Computed values

r2SCAN+rVV10 predicts that a free-standing (001) film of 6 cation layers cut from monoclinic (P21/c) Hf0.5Zr0.5O2 (Hf and Zr in alternate planes, 2×1 cell, bare, doped with 2 Lu for Hf and 1 O vacancy per 53 Å² cell, dopants in the middle layers) (remark: not checked against measurements) has a layer-resolved mean bond-vector change on doping, cation layer 1 from the higher-E_vac face of the pristine film of 0.26 angstrom, a layer-resolved mean bond-vector change on doping, cation layer 2 from the higher-E_vac face of the pristine film of 0.33 angstrom, a layer-resolved mean bond-vector change on doping, cation layer 3 from the higher-E_vac face of the pristine film of 0.43 angstrom, a layer-resolved mean bond-vector change on doping, cation layer 4 from the higher-E_vac face of the pristine film of 0.27 angstrom, a layer-resolved mean bond-vector change on doping, cation layer 5 from the higher-E_vac face of the pristine film of 0.11 angstrom and a layer-resolved mean bond-vector change on doping, cation layer 6 from the higher-E_vac face of the pristine film of 0.06 angstrom.